First-principles data

Task: estimate the r²SCAN result for tetragonal B2Co5Mg2Si in P4/mbm.
Answer: r2SCAN adsorption energy difference (H2O minus NH3) 0.13 eV

Task: estimate the r²SCAN result for Cu15Sb4BTe20 in I-4 (remark: +0.32 eV and +0.28 eV on other faces).
Answer: r2SCAN adsorption energy difference (H2O minus NH3) 0.88 eV